compound, space group, system, theory, remark, surface energy γ [J/m2], observed
ScAlN2, P3m1, "(11-20) surface, 10.0 Å film", WC, doubtful: it includes the strain energy of another functional's geometry, 1.52, -
(101)-oriented tetragonal Cu2GeSe4 surface, I-42m, 14.3 Å slab, DFT (LDA), doubtful: it includes the strain energy of another functional's geometry, 0.46, -
(001)-oriented rutile-type SiO2 surface, -, 9.4 Å slab, non-SCC DFTB (tight binding), -, 2.36, SiO2 (phase not stated): mean surface energy 0.287 J/m² (surface free energy in vacuo)
(001)-oriented C11b CuHf2 surface, -, 22.0 Å slab, PET-OMAD-S (machine-learned potential), -, 2.28, -